DFT-PBEsol gives a neutral Al-on-As antisite (site 2 of 5) in GaAl5PAs5 (Pmm2) (24-atom cell, from the pure elements) a ΔE_f of 3.05 eV.

hybrid DFT (HSE06) gives a neutral Ca vacancy defect (VCa) (12-fold site) in Ca3Pt2Rh2Ge4 (Immm, #71) (33 atoms per supercell, pure elements as reference) (remark: doubtful: it includes the strain energy of another functional's geometry) a ΔE_f of 3.50 eV.

DFT (r2SCAN) predicts that a neutral Ta vacancy defect (VTa) (next to 5 Ta and 3 W) in Ta3W2Mo (Pm, #6) (36 atoms per supercell, pure elements as reference) has a ΔE_f of 3.76 eV.

DFT-PBEsol gives a neutral As vacancy defect (VAs) in InGaNAs (Pmm2, #25) (32 atoms per supercell, pure elements as reference) a ΔE_f of -0.56 eV.

r²SCAN+rVV10 gives a neutral Pd vacancy defect (VPd) (site 3 of 5) in WMnPd14 (P4/mmm, #123) (32 atoms per supercell, pure elements as reference) a ΔE_f of 1.85 eV.

DFT (r2SCAN) predicts that the neutral H interstitial (H_i) in Ca5CoO6 (C2/m, #12) (36 atoms per supercell, pure elements as reference) has a ΔE_f of 0.84 eV.

DFT (r2SCAN) gives a neutral Ti antisite on the In site (TiIn) in HfTiInN (P-3m1, #164) (32 atoms per supercell, pure elements as reference) a ΔE_f of 0.78 eV.

PET-OMAD-S (machine-learned potential) predicts that a neutral Mo antisite on the Ta site (MoTa) (site 1 of 2) in Ta2WMoS8 (P3m1, #156) (48 atoms per supercell, pure elements as reference) (remark: doubtful: it includes the strain energy of another functional's geometry) has a ΔE_f of 0.37 eV.

DFT (r2SCAN) predicts that a neutral Ru antisite on the Al site (RuAl) (10-fold site) in RuPtAl4 (R-3m, #166) (24 atoms per supercell, pure elements as reference) has a ΔE_f of 1.70 eV.

rVV10 gives a neutral Se antisite on the Te site (SeTe) (site 1 of 3) in Pt3SSe2Te3 (Cm, #8) (27 atoms per supercell, pure elements as reference) a ΔE_f of 0.03 eV.

hybrid DFT (HSE06) predicts that a neutral Pt vacancy defect (VPt) in Ba2Pt6GaAs (R-3m, #166) (30 atoms per supercell, pure elements as reference) (remark: doubtful: it includes the strain energy of another functional's geometry) has a ΔE_f of 0.81 eV.

DFT (r2SCAN) predicts that a neutral P vacancy defect (VP) in HfNiP (Pnma, #62) (24 atoms per supercell, pure elements as reference) has a ΔE_f of 3.48 eV.

r²SCAN+SOC gives a neutral Mo vacancy defect (VMo) in Hf2MoGa5 (I4/mmm, #139) (32 atoms per supercell, pure elements as reference) (remark: doubtful: it includes the strain energy of another functional's geometry) a ΔE_f of 0.11 eV.

DFT (r2SCAN) predicts that a neutral Br vacancy defect (VBr) in Zn2PBr (I-42d, #122) (32 atoms per supercell, pure elements as reference) has a ΔE_f of 4.01 eV.

PET-OMat-S (machine-learned potential) gives a neutral Pd vacancy (site 1 of 4) in Ta2CrPd9 (P4/mmm) (24-atom cell, from the pure elements) a ΔE_f of 2.12 eV.

revTPSS predicts that a neutral Ge antisite on the Au site (GeAu) in CaAuZn2Ge (I4mm, #107) (25 atoms per supercell, pure elements as reference) (remark: doubtful: it includes the strain energy of another functional's geometry) has a ΔE_f of 0.15 eV.